Calculated properties

According to ωB97M-V/SMD//B3LYP-D4, the aqueous reaction of HF2⁻ and NH4⁺ with Si(NHSiH3)(NH2)2-NH2 (a model cluster for Si3N4) that breaks the Si–N bond (3 extra explicit H2O, [preassociated etchant] = 1 M, associative mechanism) (remark: this method missed its lab check; the change with temperature is unreliable; ωB97M-V's Si-N barriers are far below those from measured etch rates) has a Gibbs energy barrier at 80 °C (largest rise from the reactants or any minimum reached first) of 30.6 kJ/mol and a log10 of the Eyring rate per bond in s⁻¹ (80 °C, 1 mol/L of preassociated etchant) of 8.3.

At the DFT-LDA level, wurtzite Al0.67Sc0.33N with Y on 16.7% of the cation sites ((0001) film at -1% biaxial strain, one quasi-random Al24Sc16Y8N48 cell, uniform polarization reversal through the layered hexagonal structure) shows a spontaneous polarization (half the charge switched along c) of 92.9 μC/cm².

According to RPBE on r2SCAN geometries, Ga replacing N (Ga_N) in ZrN (zirconium nitride) (Fm-3m, #225) (remark: not checked against measurements) has a solution energy (against bulk Ga and N2) of 5.90 eV.

According to HSE06 on r2SCAN+rVV10 geometries, polar orthorhombic Hf0.75Zr0.25O2 (space group 29) with a cation-site Ge fraction of 6.25% (stress-free, one SQS (Hf23Zr7Ge2O64), homogeneous switching, polar layers become spacers and spacers become polar) (remark: not checked against measurements; may be too low, as this method's own top may lie elsewhere; another path to the same state is lower) has a switching barrier of 9.3 meV per formula unit.

According to LAK on r2SCAN geometries, an H atom (neighbours Zn at 1.74 Å (which has 4 O), Zn at 1.80 Å (4 O); nearest O at 2.55 and 2.60 Å) at an O vacancy with one H 2.8 Å away (charge 0; as H on metal; the missing O was bonded to 1 In, 1 Ga and 2 Zn; the metals nearest to the vacant site are Ga at 2.0 Å, In at 2.0 Å, Zn at 2.2 Å, Zn at 2.5 Å and In at 3.6 Å) in amorphous In-Ga-Zn oxide (In:Ga:Zn = 3:2:1) (remark: a learned potential made the glass; it may ionize in a larger cell; this form is never the stable one in HSE06) has a net s spin on the atom (in its PAW sphere) of 0.025 electrons.

At the HSE level, a pair made of F replacing C and vanadium replacing Si in 4H-silicon carbide (P6_3mc, #186) (4H polytype, charge +2, spin 1, on the hexagonal site of C and the quasi-cubic site of Si, about C1 symmetry, nucleus: Si with 4 C at 1.85 to 1.91 Å, 3.1 Å from the atom with the most spin, mean of 2 alike) shows a net spin on the atom (in its Voronoi cell) of 0.007 electrons, a net s spin on the atom (in its PAW sphere) of 0.003 electrons and a net p spin on the atom (in its PAW sphere) of 0.004 electrons.

At the r2SCAN with HSE06 band edges level, an interstitial O atom (O_i) in InAlP2 (P-4m2, #115) (remark: a lower state may be missing; a further charge may be stable) shows a highest stable charge of 0.00 e and a lowest stable charge of -2 e.

According to LAK on r2SCAN geometries, an In atom (bonded to 5 O and 1 H; to 6 O without the defect; 1.96 Å from the defect) at interstitial H (charge -1; as H on metal; nearest metals In at 1.8 Å, In at 2.0 Å, Zn at 2.9 Å, Zn at 3.1 Å and In at 3.4 Å) in a-InZnO (In:Zn = 2:1) (remark: such values missed their lab check, which had only other elements; a learned potential made the glass; usually not the lowest form at this charge) has a quadrupole coupling C_Q of ¹¹⁵In of -117 MHz.